| crystal | case | theory | Si-H Wiberg bond order (bond to the leaving group) | intrinsic atomic orbital charge on the central Si [e] | intrinsic atomic orbital charge on the leaving H [e] | Si-O Wiberg bond order (forming bond) |
|---|---|---|---|---|---|---|
| first transition state in the aqueous oxidation of the Si-H bond of SiH2F-H by HO2⁻ | 3 further explicit waters, etchant at 1 mol/L, multistep oxidation; at this point: Si-O forms | ωB97M-V/SMD//B3LYP-D4 | 0.92 | 1.08 | -0.18 | 0.09 |